When solid Hf(C7H14NO)4 (C7H14NO has SMILES CC(C)N=C([O-])C(C)C) (molecular crystal, space group P-1, 4 formula units per primitive cell, hypothetical packing copied from the Zr analogue) is calculated with r²SCAN+rVV10//rev-vdW-DF2 (remark: the same calculation in rev-vdW-DF2 missed its lab check on differences between like compounds), the sublimation energy excluding zero-point and thermal contributions is 160.2 kJ/mol and the sublimation enthalpy at 298 K, estimated as the static lattice energy magnitude minus 2RT is 155.2 kJ/mol.
We ran r²SCAN+rVV10//rev-vdW-DF2 on solid Cr(C9H10O)(CO)3 (C9H10O has SMILES CC1COc2ccccc21) (molecular solid, C2/c, 8 f.u. per primitive cell) (remark: the same calculation in rev-vdW-DF2 missed its lab check on differences between like compounds) and found that its sublimation energy excluding zero-point and thermal contributions is 119.7 kJ/mol and its sublimation enthalpy at 298 K, estimated as the static lattice energy magnitude minus 2RT is 114.8 kJ/mol.
When OsF₆ in solid form (molecular solid, orthorhombic Pnma, 4 formula units per unit cell) is calculated with r²SCAN+rVV10//rev-vdW-DF2 (remark: the same calculation in rev-vdW-DF2 missed its lab check on differences between like compounds; the crystal's electronic state is unsure; a free molecule's electronic state is unsure), the sublimation energy excluding zero-point and thermal contributions is 56.7 kJ/mol and the latent heat of sublimation at 298 K is 50.9 kJ/mol.
We ran PBE0-D4//rev-vdW-DF2 on the sublimation 1/2 Al2(C17H32N3)2(OMe)2(Me)2(s) → AlC19H38N3O(g) (C17H32N3 has SMILES CCN(CC)C(=NC1CCCCC1)[N-]C1CCCCC1) (molecular solid, C2/c, 2 f.u. per primitive cell) (remark: the same calculation in rev-vdW-DF2 missed its lab check on differences between like compounds) and found that its sublimation energy excluding zero-point and thermal contributions is 160.0 kJ/mol and its latent heat of sublimation at 298 K is 156.4 kJ/mol.
We ran r²SCAN+rVV10//rev-vdW-DF2 on the sublimation 1/2 Zn2(C6H14O2PSe2)4(s) → ZnC12H28O4P2Se4(g) (C6H14O2PSe2 has SMILES CC(C)OP(=[Se])([Se-])OC(C)C) (molecular crystal, space group C2/c, 2 formula units per primitive cell) (remark: the same calculation in rev-vdW-DF2 missed its lab check on differences between like compounds) and found that its sublimation energy excluding zero-point and thermal contributions is 151.3 kJ/mol and its sublimation enthalpy at 298 K, estimated as the static lattice energy magnitude minus 2RT is 146.3 kJ/mol.
When Os₃(CO)₁₀ClH in solid form (molecular solid, P1̄, 2 f.u. per primitive cell) is calculated with r²SCAN+rVV10//rev-vdW-DF2 (remark: the same calculation in rev-vdW-DF2 missed its lab check on differences between like compounds), the sublimation energy excluding zero-point and thermal contributions is 119.6 kJ/mol and the latent heat of sublimation at 298 K is 115.0 kJ/mol.
We ran rev-vdW-DF2 on the direct conversion of solid ZnBr₂ into ZnBr₂ vapor (framework structure, space group I41/acd, Z = 16 per primitive cell) (remark: this method missed its lab check on differences between like compounds; this functional's sublimation energies depend on the pseudopotentials) and found that its sublimation energy excluding zero-point and thermal contributions is 128.9 kJ/mol and its latent heat of sublimation at 298 K is 125.4 kJ/mol.
We ran r²SCAN+rVV10//rev-vdW-DF2 on the sublimation 1/4 Cu4(C6H6F9O3P)4(O2CCF3)4(s) → CuC8F12H6O5P(g) (C6H6F9O3P has SMILES FC(F)(F)COP(OCC(F)(F)F)OCC(F)(F)F) (molecular crystal, C2/c, Z = 2 (primitive cell), ordered model of the disordered structure) (remark: the same calculation in rev-vdW-DF2 missed its lab check on differences between like compounds) and found that its sublimation energy excluding zero-point and thermal contributions is 192.1 kJ/mol and its sublimation enthalpy at 298 K, estimated as the static lattice energy magnitude minus 2RT is 187.1 kJ/mol.
When the sublimation 1/4 Zn4(C5H9O2)4(Et)4(s) → ZnC7H14O2(g) (C5H9O2 has SMILES [O-]CC1CCCO1) (molecular crystal, space group I41/a, 2 formula units per primitive cell) is calculated with r²SCAN-D4//rev-vdW-DF2 (remark: the same calculation in rev-vdW-DF2 missed its lab check on differences between like compounds), the sublimation energy excluding zero-point and thermal contributions is 141.1 kJ/mol and the latent heat of sublimation at 298 K is 138.1 kJ/mol.
We ran r²SCAN-D4//rev-vdW-DF2 on solid Os(C16H20) (C16H20 has SMILES CC(C)(c1ccc[cH-]1)C(C)(C)c1ccc[cH-]1) (hypothetical molecular crystal built by substitution into the Ru analogue's structure, P21/c, 12 f.u. per primitive cell) (remark: the same calculation in rev-vdW-DF2 missed its lab check on differences between like compounds) and found that its sublimation energy excluding zero-point and thermal contributions is 101.6 kJ/mol, its sublimation enthalpy at 298 K, estimated as the static lattice energy magnitude minus 2RT is 96.6 kJ/mol and its D4 contribution to ΔE_sub (static) is 66.1 kJ/mol.
When the sublimation 1/4 Zn4(C4H10NO)4(Me)4(s) → ZnC5H13NO(g) (C4H10NO has SMILES CCN([O-])CC) (molecular solid, P21/c, 4 f.u. per primitive cell) is calculated with r²SCAN+rVV10//rev-vdW-DF2 (remark: the same calculation in rev-vdW-DF2 missed its lab check on differences between like compounds), the sublimation energy excluding zero-point and thermal contributions is 161.3 kJ/mol and the sublimation enthalpy at 298 K, estimated as the static lattice energy magnitude minus 2RT is 156.3 kJ/mol.
We ran PBE0-D4//rev-vdW-DF2 on the sublimation Bi2(Et)4(s) → Bi2(Et)4(g) (molecular solid, P21/c, 2 f.u. per primitive cell) (remark: the same calculation in rev-vdW-DF2 missed its lab check on differences between like compounds) and found that its sublimation energy excluding zero-point and thermal contributions is 98.8 kJ/mol, its latent heat of sublimation at 298 K is 95.2 kJ/mol and its D4 contribution to ΔE_sub (static) is 111.1 kJ/mol.
We ran r²SCAN-D4//rev-vdW-DF2 on the sublimation Zr2(C7H17N2O)2(OEt)6(s) → Zr2(C7H17N2O)2(OEt)6(g) (C7H17N2O has SMILES CN(C)CC([O-])CN(C)C) (hypothetical molecular crystal built by substitution in the Ti analogue's structure, P1̄, 2 f.u. in the primitive cell, crystallographic disorder replaced by an ordered arrangement) (remark: the same calculation in rev-vdW-DF2 missed its lab check on differences between like compounds) and found that its sublimation energy excluding zero-point and thermal contributions is 169.6 kJ/mol, its sublimation enthalpy at 298 K, estimated as the static lattice energy magnitude minus 2RT is 164.6 kJ/mol and its D4 contribution to ΔE_sub (static) is 117.1 kJ/mol.
We ran r²SCAN+rVV10//rev-vdW-DF2 on crystalline Ti(C₅H4tBu)2Cl₂ (molecular lattice, space group P212121, primitive-cell Z = 4) (remark: the same calculation in rev-vdW-DF2 missed its lab check on differences between like compounds) and found that its sublimation energy excluding zero-point and thermal contributions is 147.5 kJ/mol and its latent heat of sublimation at 298 K is 142.5 kJ/mol.
We ran r²SCAN-D4//rev-vdW-DF2 on solid W(C5H5)(allyl)(CO)2 (molecular crystal, space group P21/c, 8 formula units per primitive cell, hypothetical packing copied from the Cr analogue, an ordered model of a disordered crystal) (remark: the same calculation in rev-vdW-DF2 missed its lab check on differences between like compounds) and found that its sublimation energy excluding zero-point and thermal contributions is 93.1 kJ/mol, its sublimation enthalpy at 298 K, estimated as the static lattice energy magnitude minus 2RT is 88.2 kJ/mol and its D4 contribution to ΔE_sub (static) is 51.2 kJ/mol.
When the sublimation 1/4 Na4(C8H6F6NO)4(s) → NaC8F6H6NO(g) (C8H6F6NO has SMILES C=CCN=C(C=C([O-])C(F)(F)F)C(F)(F)F) (molecular crystal, space group P21/c, 4 formula units per primitive cell, an ordered model of a disordered crystal) is calculated with r²SCAN-D4//rev-vdW-DF2 (remark: the same calculation in rev-vdW-DF2 missed its lab check on differences between like compounds), the sublimation energy excluding zero-point and thermal contributions is 161.8 kJ/mol and the sublimation enthalpy at 298 K, estimated as the static lattice energy magnitude minus 2RT is 156.8 kJ/mol.
When solid Mn(C13H9)(CO)3 (C13H9 has SMILES c1ccc2c(c1)cc1cccc[c-]12) (molecular crystal, space group P212121, 8 formula units per primitive cell) is calculated with rev-vdW-DF2 (remark: this method missed its lab check on differences between like compounds; this functional's sublimation energies depend on the pseudopotentials), the sublimation energy excluding zero-point and thermal contributions is 109.6 kJ/mol, the sublimation enthalpy at 298 K, estimated as the static lattice energy magnitude minus 2RT is 104.7 kJ/mol, the E_coh (relative to isolated molecules at the in-crystal geometry) is 112.2 kJ/mol and the intramolecular energy change on going from the crystal conformation to the relaxed gas-phase conformation is -2.6 kJ/mol.
When solid Dy(hfac)3(C4H6N2)2 (C4H6N2 has SMILES Cn1ccnc1) (molecular crystal, C2/c, Z = 2 (primitive cell), ordered model of the disordered structure) is calculated with rev-vdW-DF2 (remark: this method missed its lab check on differences between like compounds; the volume may be wrong, to judge by measurements; this functional's sublimation energies depend on the pseudopotentials), the sublimation energy excluding zero-point and thermal contributions is 165.8 kJ/mol, the latent heat of sublimation at 298 K is 158.9 kJ/mol, the E_coh (relative to isolated molecules at the in-crystal geometry) is 181.2 kJ/mol and the intramolecular energy change on going from the crystal conformation to the relaxed gas-phase conformation is -15.4 kJ/mol.
When solid Ga(C8H13O3)3 (C8H13O3 has SMILES CC([O-])=CC(=O)OC(C)(C)C) (hypothetical molecular crystal built by substitution into the Al analogue's structure, P21/c, 4 f.u. per primitive cell) is calculated with r²SCAN+rVV10//rev-vdW-DF2 (remark: the same calculation in rev-vdW-DF2 missed its lab check on differences between like compounds), the sublimation energy excluding zero-point and thermal contributions is 168.9 kJ/mol and the sublimation enthalpy at 298 K, estimated as the static lattice energy magnitude minus 2RT is 164.0 kJ/mol.
When solid Ru(C7H9O2)3 (C7H9O2 has SMILES CC(=O)C1=C([O-])CCC1) (molecular crystal, space group P21/c, 4 formula units per primitive cell, hypothetical packing copied from the Al analogue) is calculated with PBE0-D4//rev-vdW-DF2 (remark: the same calculation in rev-vdW-DF2 missed its lab check on differences between like compounds), the sublimation energy excluding zero-point and thermal contributions is 169.2 kJ/mol, the sublimation enthalpy at 298 K, estimated as the static lattice energy magnitude minus 2RT is 164.3 kJ/mol and the D4 contribution to ΔE_sub (static) is 180.7 kJ/mol.
We ran r²SCAN+rVV10//rev-vdW-DF2 on solid Y(C9H15O2)3(bipy) (C9H15O2 has SMILES CC(C)C(=O)C=C([O-])C(C)C) (hypothetical molecular crystal built by substitution into the Er analogue's structure, P1̄, 4 f.u. per primitive cell) (remark: the same calculation in rev-vdW-DF2 missed its lab check on differences between like compounds) and found that its sublimation energy excluding zero-point and thermal contributions is 200.6 kJ/mol and its sublimation enthalpy at 298 K, estimated as the static lattice energy magnitude minus 2RT is 195.6 kJ/mol.
When solid Al(C4H11N)(StBu)3 (C4H11N has SMILES CCN(C)C) (molecular crystal, space group 61 (Pbca), unit cell of 8 formula units) is calculated with r²SCAN+rVV10//rev-vdW-DF2 (remark: the same calculation in rev-vdW-DF2 missed its lab check on differences between like compounds), the sublimation energy excluding zero-point and thermal contributions is 145.9 kJ/mol and the sublimation enthalpy at 298 K, estimated as the static lattice energy magnitude minus 2RT is 141.0 kJ/mol.